Calculated properties

Q: What does r2SCAN+rVV10 give for a bilayer of HfSSe (S-Hf-Se from the bottom) on GaSe with its upper layer shifted 7/12 of the cell's long diagonal from AbbA AcB stacking (sites lettered from the bottom, anions in capitals, strained to a common lattice, AbbA BaC is at 1/3) (remark: not checked against measurements)?
A: The total energy relative to the AbbA BaC-stacked bilayer is 0.14 meV per unit cell, the d_int (distance between the layers' facing atomic planes) is 3.224 Å and the change in electrostatic potential from the bottom vacuum to the top vacuum is -83.7 mV.